r2SCAN gives stannite-type Cu2HgSe4Sn a lowest optical phonon at the zone centre (negative if imaginary) of 35.99 cm⁻¹.
r2SCAN+D3(BJ) gives ordered Al0.5In0.5N in P-4m2 (+3% [100] uniaxial strain) a lowest optical phonon at the zone centre (negative if imaginary) of 213.8 cm⁻¹, a mean electronic relative permittivity of 5.690 and a long-wavelength refractive index (mean over directions) of 2.385.
WC gives the rubidium lithium cadmium fluoride RbLiCdF6 in P312 (remark: doubtful: a missing or small moment may come from starting with too little spin, or none) a lowest optical phonon at the zone centre (negative if imaginary) of 49.02 cm⁻¹.
PBEsol gives Rh2O3(II)-type Ga2O3 (-1% equibiaxial strain in (100)) a lowest optical phonon at the zone centre (negative if imaginary) of 136.4 cm⁻¹, a mean electronic relative permittivity of 4.651 and a long-wavelength refractive index (mean over directions) of 2.157. In the lab, unstrained Ga2O3 (β, C2/m) shows an electronic permittivity of 3.53 and a refractive index of 1.89.
rVV10 gives NbMoS4 in Amm2 a lowest optical phonon at the zone centre (negative if imaginary) of 144.7 cm⁻¹.
HSE06 predicts that Heusler MnRh2Sn in Fm-3m has a lowest optical phonon at the zone centre (negative if imaginary) of 174.2 cm⁻¹.
PBEsol predicts that TlFeB2O6 in R-3 (remark: not the ground state) has a lowest optical phonon at the zone centre (negative if imaginary) of 135.7 cm⁻¹.
PET-MAD-S 1.6 (machine-learned potential) predicts that SSeTe4Zn6 in P3m1 has a lowest optical phonon at the zone centre (negative if imaginary) of 29.16 cm⁻¹, a mean lattice thermal conductivity at 300 K of 8.490 W/(m K), a lattice thermal conductivity across the c axis at 300 K of 9.142 W/(m K), a lattice thermal conductivity along the c axis at 300 K of 7.184 W/(m K) and a mean lattice thermal conductivity at 300 K with a single isotope of each element of 8.754 W/(m K).
PBEsol gives L12 NiPt3 in Pm-3m a lowest optical phonon at the zone centre (negative if imaginary) of 123.6 cm⁻¹.
PET-OMAD-S (machine-learned potential) gives Al4As3N in Amm2 a lowest optical phonon at the zone centre (negative if imaginary) of 48.18 cm⁻¹.
PBEsol predicts that K5AgO2Po in P4/mmm has a lowest optical phonon at the zone centre (negative if imaginary) of 57.66 cm⁻¹, a mean electronic relative permittivity of 3.668 and a long-wavelength refractive index (mean over directions) of 1.915.
r2SCAN predicts that the rubidium lithium thorium oxide Rb2Li2ThO4 in C2/m has a lowest optical phonon at the zone centre (negative if imaginary) of 50.36 cm⁻¹, a mean electronic relative permittivity of 3.079 and a long-wavelength refractive index (mean over directions) of 1.755.